Simulation summary

gaseous HfCl3(OSiH3) (name: trichloro(siloxo)hafnium) was studied in ωB97M-V without VV10//ωB97X-D3(BJ) (remark: not checked against measurements), where its mean electronic polarisability at zero frequency equals 16.3 Å³.
The etch step (*Si)2(*SiH)Si(OH) + H2O(g) + H2O(g) → (*Si)(*SiH)Si(OH)2 + *SiH + H2O(g) (H2O breaking the Si-Si back bond, with a second H2O as the proton's relay) on Si(100)-(2×1) with mixed OH/H termination, one OH and one H on every dimer, all OH on a common side of the row (1.18 nm² slab cell) was studied in r2SCAN+rVV10, where its interatomic Si-O distance in the activated complex (bond made by the reaction) equals 1.69 Å, its interatomic O-H distance in the activated complex (bond made by the reaction) equals 1.00 Å, its interatomic Si-H distance in the activated complex (bond made by the reaction) equals 1.80 Å, its r‡(O-H), shorter of two cleaved bonds equals 1.22 Å, its O–H distance at the saddle point, longer of two bonds broken by the reaction equals 1.58 Å and its Si-Si distance at the transition state, a bond that the reaction breaks equals 3.45 Å.
Within r2SCAN-D4/SMD//B3LYP-D4 with no outer waters and a literature proton hydration energy, the aqueous-phase reaction H3NSO3 = H2NSO3⁻ + H⁺ (ligand, in any protonation state: sulfamate) (remark: the same calculation in ωB97M-V/SMD missed its lab check; the method's mean absolute error on like measurements is 3.4 log units) is found to have an acid dissociation exponent at 25 °C of 1.7.
gaseous CoOF2 (name: difluorooxocobalt) was studied in ωB97X-D3(BJ), where its ZPE equals 0.190 eV.
Within ωB97M-V//ωB97X-D3(BJ), gaseous MoCl3(NCMe)2 (name: bis(acetonitrile)trichloromolybdenum) is found to have an electronic spin-state splitting E_doublet − E_quartet of 0.16 eV.
Within transition-state theory on optB88-vdW//r2SCAN+rVV10, bis(ethylcyclopentadienyl)ruthenium adsorbed on a full inhibitor layer of pyridine (bound by pyridine → pyridine*; 2.5 per nm²) on clean Ru(0001) surface (1.57 nm² surface unit cell, gas-phase pressure of 10 Pa) (remark: not checked against measurements; with estimated vibrations) is found to have a log10 θ_mol,eq (fractional, non-reactive) at 250 °C of -5.0.
Within r2SCAN meta-GGA, an O atom (bonded to 3 Ga; 3.62 Å from the defect) (the lower in shift of 2 such) at interstitial H (charge -1; as a hydroxyl; nearest metals Ga at 2.4 Å, Ga at 2.7 Å, Ga at 2.8 Å, Ga at 2.9 Å and Ga at 3.1 Å) in Ga2O3 in the amorphous phase (remark: not checked against measurements; a learned potential made the glass; metals trap two of the electrons, and in HSE06 such forms are almost never as stable as charge +1; without the cell's charged background, about 0.2 eV higher per unit of positive charge; with the core hole its sign may differ) is found to have an initial-state O 1s binding energy relative to the average for oxygen in the defect-free film of 0.12 eV and a ΔEB(O 1s, initial state) with respect to the same site in the defect-free cell of 0.04 eV.
Within RPBE//rev-vdW-DF2, the reaction Mo(acac)* + O* → Mo(CH3C(O)CHC(CH2)O)* + OH* on Mo(321) (acac: acetylacetonate) (remark: this method puts whole depositions too far uphill) is found to have a surface reaction energy ΔE, each adsorbate in its own cell of 0.09 eV.